Calculations on a single Co adatom on a 1-ML pseudomorphic Cu overlayer on Rh(111) with transition-state theory on PBEsol (remark: not checked against measurements; the added element's arrangement is assumed; only a scale, as the barrier is under 3 kT) yield a site-to-site jump frequency per path along the easiest direction at 25 °C of 1.4e+11 s⁻¹, a site-to-site jump frequency per path along the easiest direction at 100 °C of 2.6e+11 s⁻¹, a site-to-site jump frequency per path along the easiest direction at 250 °C of 5.1e+11 s⁻¹ and a site-to-site jump frequency per path along the easiest direction at 400 °C of 7.5e+11 s⁻¹.
With transition-state theory on r2SCAN+rVV10, we obtain for a cobalt adatom on platinum (100) (remark: this method missed its lab check on barriers) a site-to-site jump frequency per path along the easiest direction at 25 °C of 9e-06 s⁻¹, a site-to-site jump frequency per path along the easiest direction at 100 °C of 0.033 s⁻¹, a site-to-site jump frequency per path along the easiest direction at 250 °C of 370 s⁻¹ and a site-to-site jump frequency per path along the easiest direction at 400 °C of 67000 s⁻¹.
Calculations on an isolated Ag adatom on strained Au(111) (in-plane ε_xx = ε_yy = −3%) with transition-state theory on PBEsol with r2SCAN+rVV10's prefactor (remark: not checked against measurements; only a scale, as the barrier is under 3 kT) yield a site-to-site jump frequency per path along the easiest direction at 25 °C of 1.3e+11 s⁻¹, a site-to-site jump frequency per path along the easiest direction at 100 °C of 2.1e+11 s⁻¹, a site-to-site jump frequency per path along the easiest direction at 250 °C of 3.6e+11 s⁻¹ and a site-to-site jump frequency per path along the easiest direction at 400 °C of 4.9e+11 s⁻¹.